transition-state theory on ωB97M-V//r2SCAN+rVV10 with a CCSD(T) cluster correction run on H/Si(001)-(2×1) with ε∥ = −1.5%, reaction Si2H6(g) + H* → SiH3* + SiH4(g) (exchange with a surface group; the molecule's Si atom gives one of its own H atoms to the leaving group, and takes the surface's) at a surface Si atom, periodic surface cell, 2.29 nm² (remark: not checked against measurements) finished: log10 of the rate of crossing the barrier in s⁻¹ (from the gas at 1 Torr, per free site, 400 °C) = -9.6, log10 of the rate of crossing the barrier in s⁻¹ (from the gas at 1 Torr, per free site, 600 °C) = -6.8, log10 of the rate of crossing the barrier in s⁻¹ (from the gas at 1 Torr, per free site, 800 °C) = -5.0, log10 of the rate of crossing the barrier in s⁻¹ (from the gas at 1 Torr, per free site, 1000 °C) = -3.7, log10 of the rate constant of crossing the barrier in s⁻¹ (from the adsorbed state, 400 °C) = -2.2, log10 of the rate constant of crossing the barrier in s⁻¹ (from the adsorbed state, 600 °C) = 1.2
transition-state theory on r2SCAN+rVV10 run on hydroxylated α-cristobalite SiO2(101) (4.9 OH/nm², single silanols), etch step (*O)GeF3 + HCl(g) → *OH + GeClF3(g) (HCl breaking the last Ge-O back bond; once the site has reacted with 2 HF; Ge in place of the reacting Si atom; the site also has a dative bond to *OH), supercell cross-section 1.63 nm² (remark: this method missed its lab check on barriers) finished: log10 of the rate of crossing the barrier in s⁻¹ (from the gas at 1 Torr, per free site, 25 °C) = -6.0, log10 of the rate of crossing the barrier in s⁻¹ (from the gas at 1 Torr, per free site, 250 °C) = -2.3, log10 of the rate of crossing the barrier in s⁻¹ (from the gas at 1 Torr, per free site, 600 °C) = -0.3, log10 of the rate constant of crossing the barrier in s⁻¹ (from the adsorbed state, 25 °C) = -2.9, log10 of the rate constant of crossing the barrier in s⁻¹ (from the adsorbed state, 250 °C) = 3.5, log10 of the rate constant of crossing the barrier in s⁻¹ (from the adsorbed state, 600 °C) = 6.9